DFT results

## BN (F-43m), C on B's site next to Mg on B's site, charge -1, spin 1/2, about C1 symmetry, nucleus: B with 4 N at 1.54 to 1.57 Å, 2.31 Å from the atom with the most spin
PBEsol on HSE06 geometries results
remark: this charge is never the stable one
¹¹B isotropic HFCC: 11.9 MHz
b(¹¹B) (A∥ = a + 2b): 0.92 MHz
nuclear quadrupole coupling constant of ¹¹B: 0.32 MHz
spin-up minus spin-down electron count in the atom's Voronoi cell: 0.022 electrons